Calculated properties

N3Ti2Zr (#164), neutral vacancy on the N sublattice (V_N) (next to 3 Ti and 3 Zr), 24 atoms/cell / GGA-PBEsol / density of states within about 0.4 eV of the Fermi level 0.409 states/eV per atom
body-centered cubic silver / GGA-PBEsol (remark: doubtful) / density of states within about 0.4 eV of the Fermi level 0.283 states/eV per atom
MoSi6W2 (#69), neutral C interstitial (C_i), 27 atoms/cell / BLYP / density of states within about 0.4 eV of the Fermi level 0.179 states/eV per atom
B3CTa8 (#89) / r²SCAN / density of states within about 0.4 eV of the Fermi level 0.417 states/eV per atom
SnSiGe2 (R3m), B substituting for Si, 25% B / r²SCAN / density of states within about 0.4 eV of the Fermi level 0.139 states/eV per atom
Ga2AlN2As (P3m1), neutral Al-on-Ga antisite (4-fold site), 24-atom cell / GGA-PBEsol / density of states within about 0.4 eV of the Fermi level 0.174 states/eV per atom
IrO4W (#65), neutral Ir on the W site (Ir_W), 24 atoms/cell / TPSS / density of states within about 0.4 eV of the Fermi level 0.328 states/eV per atom
Pd3Ru (#194), neutral Pd on the Ru site (Pd_Ru), 24 atoms/cell / GGA-PBEsol / density of states within about 0.4 eV of the Fermi level 1.508 states/eV per atom / spin polarisation near the Fermi level 1.51 % / net spin moment of the cell 7.43 μB / largest spin moment on one atom 1.086 μB